{"formula": "amorphous InGaZnO4", "case": "O atom (bonded to 2 Ga and 1 Zn; 3.82 Å from the defect) at an O vacancy (charge +2; the missing O was bonded to 1 In, 1 Ga and 2 Zn; nearest metals Zn at 2.2 Å, Zn at 2.4 Å, In at 2.4 Å, Ga at 3.0 Å and In at 3.6 Å)", "xc": "HSE06 on r2SCAN geometries", "remark": "such values missed their lab check; a learned potential made the glass; includes a lasting rearrangement of the glass", "¹⁷O quadrupolar coupling constant C_Q [MHz]": 4.09}